First-principles data

1. hexagonal TaBaS3 (No. 194): r2SCAN net transport spin polarization along the majority-spin direction 0.00 %, smallest principal plasma frequency 1.40 eV, intraband plasma frequency maximised over crystal directions 3.81 eV, electron mean free path–resistivity product λρ_0 46.7 10⁻¹⁶ Ω m², ρ0λ along the optimal transport axis 24.6 10⁻¹⁶ Ω m², ρ × λ (worst-case axis) 84.8 10⁻¹⁶ Ω m²
2. rhombohedral Lu5Se4 (No. 166): r2SCAN net transport spin polarization along the majority-spin direction 3 %, smallest principal plasma frequency 2.76 eV, intraband plasma frequency maximised over crystal directions 3.23 eV, electron mean free path–resistivity product λρ_0 23.8 10⁻¹⁶ Ω m², ρ0λ along the optimal transport axis 21.6 10⁻¹⁶ Ω m², ρ × λ (worst-case axis) 29.7 10⁻¹⁶ Ω m²